DFT results

HfSi2C3 (100) (Imm2, No. 44), 4.8 Å film by HSE06 → theoretical smallest direct gap 0.730 eV
Pb4CdS5 (110) (I4, No. 79), 12.9 Å film by HSE06 → theoretical smallest direct gap 2.033 eV
ullmannite-type IrSbSe (001), 6.2 Å film by evGW0@PBEsol → theoretical smallest direct gap 0.911 eV
ScSbTe3 (Pnma), (010) surface, 4.2 Å film by WC → theoretical smallest direct gap 1.003 eV
Rb2SiF6 (Fm-3m), (110) surface, 5.9 Å film by PBEsol → theoretical smallest direct gap 6.686 eV
MgZn2Se2Te (100) (Imm2, No. 44), 4.1 Å film by PBEsol → theoretical smallest direct gap 2.649 eV
AsSBr (P21/m), sheet, 1 layer by LDA → theoretical smallest direct gap 1.693 eV
InSb3S6 (P21/m, No. 11), sheet, 1 layer by HISS+SOC → theoretical smallest direct gap 2.157 eV
Sr2VN3 (C2/c), (001) surface, 18.3 Å film by r2SCAN+rVV10 → theoretical smallest direct gap 1.900 eV
YFBr2 (Immm, No. 71), sheet, 1 layer by HSEsol → theoretical smallest direct gap 5.237 eV
CdHgZn2Te4 (010) (Cm, No. 8), 11.1 Å film by HSE06 → theoretical smallest direct gap 2.017 eV
LaTeSe2O (101) (P4/nmm, No. 129), 7.9 Å film by HSE06 → theoretical smallest direct gap 0.543 eV
PdRhSe3 (10-10) (R-3, No. 148), 3.7 Å film by r2SCAN → theoretical smallest direct gap 0.245 eV
ordered Ge0.75Si0.25 (P21/m, No. 11) by HSE06 → theoretical smallest direct gap 0.758 eV
BaRh2Zn (11-20) (R3m, No. 160), 4.4 Å film by HISS+SOC (remark: doubtful) → theoretical smallest direct gap 0.564 eV
RbNaCdO2 (C2/c, No. 15) by HSE06 → theoretical smallest direct gap 2.556 eV
Hg2Zn3Se3Te2 (010) (Cm, No. 8), 6.3 Å film by HSE06 → theoretical smallest direct gap 2.058 eV
FrNaH2 (P4/nmm), (100) surface, 9.0 Å film by PBEsol → theoretical smallest direct gap 2.555 eV
CsRbPdS2 (010) (Imm2, No. 44), 11.0 Å film by HSE06 → theoretical smallest direct gap 1.845 eV
CsAgCl2 (100) (P4/nmm, No. 129), 12.4 Å film by r2SCAN+D4 → theoretical smallest direct gap 3.151 eV
Mg5CdS6 (C2/m), (010) surface, 5.5 Å film by HSE06 → theoretical smallest direct gap 1.229 eV
RbCuO2 (Cmcm), (100) surface, 12.1 Å film by HSE06 → theoretical smallest direct gap 2.850 eV
BaAl2Te4 (P4/nbm) by BEEF-vdW → theoretical smallest direct gap 1.733 eV
CaLaAgTe3 (P21/m, No. 11) by HSE06 → theoretical smallest direct gap 1.356 eV